DFT results

| Formula | Space group | System | Theory | DOS near EF (about ±0.2 eV) [states/eV per atom] | Strain-induced change in total energy [meV/atom] | Axial stress under uniaxial loading (tensile positive) [GPa] |
|---|---|---|---|---|---|---|
| Au4Ti | No. 87 | +1.5% uniaxial strain along [100] | HSE | 0.308 | 0.874 | 1.181 |